Simulation summary

With r2SCAN meta-GGA, we obtain for Cl_O (next to 5 Li and 1 Ru) in Li3RuO4 in P2/c (sublattice concentration 1/16) a calculated largest energy gap near the Fermi level of 0.662 eV and a calculated gap between the highest occupied and lowest unoccupied levels of 0.662 eV.
With DFT-LDA, we obtain for a free-standing 2D crystal of Te2As2S in R-3m (number of layers: 2) an electron affinity χ of 4.14 eV.
With HSE06 hybrid DFT, we obtain for the MgLa2O4 (110) surface in Cmce (thickness t = 5.0 Å) a surface energy γ of 1.07 J m-2.
With HISS, we obtain for the K2SnBr4 (110) surface in C2/m (thickness t = 8.1 Å) an IP of 6.68 eV.
With HSEsol, we obtain for the LiRuO3 (100) surface in Pnma (thickness t = 10.3 Å) an electronic density of states near the Fermi level (within about 0.2 eV) of 0.337 states/eV per atom.
Calculations on the IrSbAs (100) surface in P2_1/c (thickness t = 11.6 Å) with GGA-PBEsol yield an IP of 4.76 eV.
Calculations on the LaRh2B2N (100) surface in I4/mmm (thickness t = 7.7 Å) with MS0 yield an electron work function of 3.70 eV.
With GGA-PBEsol, we obtain for RhNiAl2 in P4/mmm an electronic density of states near the Fermi level (within about 0.4 eV) of 0.460 states/eV per atom.